Simulation summary

Compound & Case & Theory & Remark & Result \\
\hline
glassy SiO2 & Pt interstitial defect, site-averaged & hybrid DFT (HSE06) & this method missed its lab check; a learned potential made the glass; HSE06 spreads holes too much in silica; often inside a band & E_t − E_V, vertical transition +1 → +2 -0.23 eV; vertical defect level below E_c, charge state +1 to +2 7.72 eV; E_t − E_V, vertical transition 0 → -1 7.82 eV; vertical defect level below E_c, charge state 0 to -1 -0.33 eV \\
glassy HfSiO4 & C-on-Si substitution, site-averaged & hybrid DFT (HSE06) & this method missed its lab check; a learned potential made the glass & E_t − E_V, vertical transition -2 → -1 1.38 eV; vertical defect level below E_c, charge state -2 to -1 4.58 eV \\